DFT (PBEsol) gives the (101̄0) facet of NiPt in R3̄m (3.9 Å film) a surface energy γ of 2.3 J/m2.